DFT results

We ran r2SCAN on HSE06 geometries on the Li–Y complex (Li_i–Y_Hf) in baddeleyite-type HfO2 (charge -1, spin 1/2, about C1 symmetry, nucleus: Hf with 7 O at 2.06 to 2.27 Å and 1 Li at 2.44 Å, with the most spin) (remark: hardly checked against measurements for such a metal; this charge is never the stable one; the orbital term is left out, and may be large; the isotropic part lacks core polarization) and found that its isotropic component of the ¹⁷⁷Hf hyperfine tensor is -4.67 MHz and its ¹⁷⁷Hf anisotropic hyperfine parameter b (A∥ = a + 2b) is 6.17 MHz.